Calculated properties

CsTa8Te12 in P-1, No. 2 by r²SCAN+rVV10 => ρ 6.95 g/cm³, decomposition energy (negative if stable) 25 meV per atom, cohesion energy 5.11 eV atom⁻¹, Fermi-level density of states 0.28 per eV per atom
CdI2-type TiTe2 by r²SCAN+D4 => ρ 6.06 g/cm³, Fermi-level density of states 0.414 per eV per atom; vs experiment: density 6.28 g/cm³
W3TeS5 in Cmc2_1, No. 36 by r²SCAN+rVV10 => ρ 7.92 g/cm³, decomposition energy (negative if stable) 21 meV per atom, cohesion energy 5.55 eV atom⁻¹
Al2BiSb in I-42d, No. 122 by r²SCAN+rVV10 => ρ 5.24 g/cm³, decomposition energy (negative if stable) 14 meV per atom, cohesion energy 3.31 eV atom⁻¹
LuAuO2 in P6_3/mmc, No. 194 by r²SCAN => ρ 10.74 g/cm³, decomposition energy (negative if stable) 57 meV per atom, cohesion energy 5.78 eV atom⁻¹
Li5Au6Al in P2/m, No. 10 by r²SCAN => ρ 11.50 g/cm³, decomposition energy (negative if stable) 1 meV per atom, cohesion energy 3.21 eV atom⁻¹, Fermi-level density of states 0.25 per eV per atom
K3Co2TaN4 in P-1, No. 2 by r²SCAN => ρ 4.06 g/cm³, decomposition energy (negative if stable) 71 meV per atom, cohesion energy 4.35 eV atom⁻¹
V2CuGa4 in P4/mbm by r²SCAN => ρ 6.95 g/cm³, decomposition energy (negative if stable) 19 meV per atom, cohesion energy 3.76 eV atom⁻¹, Fermi-level density of states 0.30 per eV per atom
anatase-type ZrO2 by r²SCAN => ρ 4.75 g/cm³, decomposition energy (negative if stable) 48 meV per atom, cohesion energy 7.47 eV atom⁻¹; vs experiment: ZrO2 (phase not stated): density 5.7 g/cm³ (298 K), cohesive energy 7.573 eV per atom (heats of formation)
ScZrSi3Cl in Cmcm, No. 63 by r²SCAN => ρ 3.96 g/cm³, decomposition energy (negative if stable) 59 meV per atom, cohesion energy 5.18 eV atom⁻¹, Fermi-level density of states 0.20 per eV per atom
Ba2Mg2Zn2B3As4N3 in P-1, No. 2 by r²SCAN => ρ 4.38 g/cm³, decomposition energy (negative if stable) 58 meV per atom, cohesion energy 4.51 eV atom⁻¹
Ti4Au2SiC2 in P63/mmc by r²SCAN => ρ 8.48 g/cm³, decomposition energy (negative if stable) 34 meV per atom, cohesion energy 5.80 eV atom⁻¹, Fermi-level density of states 0.40 per eV per atom